Computed values

N substituting for O (site 1 of 2) in La3YO6 in R-3 (1 in 24) was studied in r²SCAN, where its net spin moment of the cell equals 1 μB and its largest spin moment on one atom equals 0.751 μB.
A P dopant on a Se site (site 2 of 2) in triclinic ZnIn2S2Se2 in #1 (1/10 substitution) was studied in GGA-PBEsol, where its net spin moment of the cell equals 1 μB and its largest spin moment on one atom equals 0.387 μB.
The neutral In vacancy (site 2 of 2) in trigonal In2GaN3 in #157 (36-site supercell) was studied in HSE, where its net spin moment of the cell equals 3 μB and its largest spin moment on one atom equals 0.571 μB.
Within r2SCAN+D3(BJ)-ATM, the neutral Ba vacancy in cubic Ba6ZrS8 in #225 (30-site supercell) is found to have a net spin moment of the cell of 2 μB and a largest spin moment on one atom of 0.308 μB.
Within DD-r2SCANH, the neutral vanadium vacancy in triclinic NiV2F12 in #2 (45-site supercell) (remark: doubtful: the run may have ended in a false, metastable or unconverged electronic or spin state) is found to have a net spin moment of the cell of 9 μB.
Within GGA-PBEsol, Ir substituting for Zn (site 2 of 2) in Zn3V2O8 in Cmce (1 in 6) is found to have a net spin moment of the cell of 1 μB and a largest spin moment on one atom of 0.203 μB.
An As dopant on a Te site (site 1 of 5) in tetragonal Pb6SnSe2Te5 in #107 (with 10% arsenic) was studied in HSE (remark: doubtful), where its net spin moment of the cell equals 0.001 μB and its largest spin moment on one atom equals 0.108 μB.
Neutral interstitial Li in cubic Mg6NiO8 in #225 (60-site supercell) was studied in r2SCAN+rVV10, where its net spin moment of the cell equals 1 μB and its largest spin moment on one atom equals 0.836 μB.